formula	case	method	mean copper–copper bond length between added atoms and the underlying surface [angstrom]
fcc Cu(100) with one adsorbed Cu atom per cell	slab supercell with a 102 Å² surface area per side	r²SCAN	2.38